{"formula": "NiPtCu8 intermetallic", "sg": "P4/m", "xc": "DFT (r2SCAN)", "density [g/cm³]": 10.75, "mean distance to the nearest neighbour [Å]": 2.502, "lattice constant a [Å]": 5.690, "lattice constant c [Å]": 3.635, "mean distance from Pt to its 12 nearest neighbours [Å]": 2.593, "mean distance from Ni to its 12 nearest neighbours [Å]": 2.518}